First-principles data

Crystal; Space group; System; Functional; Specific surface energy [J m-2]
Pd₆CuGa₅; P2/m; (001) facet, t_film = 6.1 Å; r2SCAN; 1.07